First-principles data

Formula; Symmetry; System; Functional; Remark; Electron work function [eV]
Cu₂BaAs₂; -; film, in (101) orientation,, about 8 Å thick (on the ordered crystal's own axes), with Bi for the outermost As; r2SCAN; -; 4.62
orthorhombic MoW; Cmmm; (010) surface, 8.9 Å film; PBE; -; 4.74
InScN₂; -; film, in (010) orientation,, about 8 Å thick ({110} on the underlying cubic axes), with Y for the outermost Sc; PBE; doubtful; 3.66
B2 rhodium aluminide; Pm3̄m; (110) surface, 8.5 Å film; PBE; -; 4.80